| crystal | symmetry | case | method | remark | result |
|---|---|---|---|---|---|
| K5HBr4 | I4/mmm | Cs_K defect (next to 6 Br), 1-in-15 replacement | r2SCAN | - | energy of substitution 0.3 eV |
| TiNb2Ru3 | P4/mmm | - | LDA | doubtful: it includes the strain energy of another functional's geometry | formation energy -0.3 eV atom⁻¹ |
| Ca2Rh6B(111) surface | Fm-3m | 14.0 Å thick film | HSE06 | - | mean density of states in a window of roughly ±0.2 eV centred on EF 0.477 states/eV per atom |
| Ca4PdIn(001) surface | C2/c | 11.2 Å thick film | r2SCAN | - | mean distance to the closest neighbouring atom 2.980 Å; vertical distance between the film's topmost and bottommost nuclei 10.61 Å; minimum interatomic distance 2.794 Å |
| Ru2Cl5I | Amm2 | V_Ru^{0} defect, 32-atom supercell, referenced to the pure elements | LDA | doubtful: it includes the strain energy of another functional's geometry | E_f 1.8 eV |
| zirconium(IV) oxide | - | (001) slab, thickness ≈ 8 Å | LDA | - | conduction band minimum below the vacuum level 3.7 eV |
| Ti2S2SeTe | Pm | - | rVV10 | - | mean density of states in a window of roughly ±0.4 eV centred on EF 0.662 states/eV per atom |
| Ti2Cu3Al | P63/mmc | (10-10) surface, 8.5 Å film | HSE06 | - | theoretical bandgap 0.0 eV |
| In2Ga4PAs5 | P3m1 | - | BEEF-vdW | doubtful: it includes the strain energy of another functional's geometry | formation energy -0.3 eV atom⁻¹ |
| Pt3In2 | P63/mmc | - | HSEsol | - | mean density of states in a window of roughly ±0.4 eV centred on EF 0.165 states/eV per atom |
| LuPb2(100) surface | I4/mmm | 9.6 Å thick film | r2SCAN+SOC | - | surface energy σ 0.7 J/m2 |
| BeLa3CrS7 | P63 | O_i^{0} defect, 24-atom supercell | PBEsol | not the ground state | M_tot per cell 6 μB; highest spin moment of any atom 2.687 μB |